First-principles data

crystal & space group & system & functional & result \\
\hline
MgZn4O5 & Cm & -2% biaxial strain in the (100) plane & PBE & maximum distance from O to its first-shell neighbors 2.002 Å; out-of-plane strain normal to (100) 2.111 % \\
Mg4Zn3O7 & Imm2 & +3% biaxial strain in the (010) plane & PBE & maximum distance from O to its first-shell neighbors 2.260 Å; out-of-plane strain normal to (010) -2.492 % \\
BaSrRu2O6 & Amm2 & +0.75% biaxial strain in the (100) plane & PBE & maximum distance from O to its first-shell neighbors 2.083 Å; out-of-plane strain normal to (100) -0.427 % \\
MgZnO2 & Cmmm & -1.6% biaxial strain in the (001) plane & PBE & maximum distance from O to its first-shell neighbors 2.026 Å; out-of-plane strain normal to (001) 1.535 % \\